According to r2SCAN+rVV10, C22H24Eu2O16 in P-1 has a C24 of 1.5 GPa, a C25 of -2.5 GPa, a C26 of 4.6 GPa, a C34 of 14.2 GPa, a C35 of -5.5 GPa and a C36 of -2.8 GPa.
At the r2SCAN+rVV10 shifted to the HSE06 gap level, Gd2SiAt2 in P-3m1 shows a no(589 nm) of 1.97 and a refractive index at 589 nm for light polarized along c of 3.33.
According to r²SCAN, SrY3Pt8 in P3m1 has a volume-specific absorption cross-section σ_abs/V of a small sphere in H₂O (400–700 nm) of 14 μm²/μm³ and a volume-specific absorption cross-section σ_abs/V of a small sphere in H₂O (700–1350 nm) of 4.7 μm²/μm³.
At the r²SCAN level, Ce8CrS17 in C2/m shows a calculated energy gap of 0.00 eV.
At the r²SCAN level, Y2PdZn in P21/m shows an interband part of Im ε(ω) at a photon energy of 3 eV of 5.7 and an interband part of Im ε(ω) at a photon energy of 5 eV of 5.7.
According to HSE, C5H11Cl3GaN in P-1 has a calculated energy gap of 6.68 eV.
According to r2SCAN+rVV10, Cs3Sr2US6 in C2/m has an effective mass of electrons of 6.20 m_e.
According to r²SCAN, VCu3Zn2 in P4/mmm has a ρλ figure of merit along the worst transport axis of 18.7 ×10⁻¹⁶ Ω m².
At the r2SCAN+rVV10 level, BaEu2I6 in P-31m shows a formation energy per atom of -1.88 eV atom⁻¹.
According to r2SCAN+U, majindeite (Mg2Mo3O8) has a mh (∥ ab) of 14 m_e and an effective mass of holes in the c direction of 38 m_e.
At the r²SCAN level, Y4Zn2InAl in R-3m shows an electronic DOS at the Fermi energy of 0.56 per eV per atom.
At the r²SCAN level, AgCuF4 in P2_1/c shows an effective mass of holes in the c direction of 3.8 m_e, a hole effective mass along b of 4.5 m_e and a mh* (⊥ bc plane) of 18 m_e.
According to r²SCAN, SrCa2LaAg4 in R-3m has a ηQ(La) of 0.00, a magnitude of the La quadrupole coupling constant of 6.53 MHz and a position of the highest-frequency peak in the lanthanum NQR spectrum of 1.40 MHz.
At the r²SCAN level, La(H2PO2)3 in P-1 shows a bulk elastic modulus of 30 GPa.
According to r²SCAN, Ti3CS in Cmcm has a bulk elastic modulus of 174 GPa.
At the r²SCAN level, Y3Zn9Si2 in Immm shows a C11 of 160 GPa, a C12 of 52.0 GPa, a C13 of 49.2 GPa, a C22 of 138 GPa, a C23 of 62.5 GPa and a C33 of 165 GPa.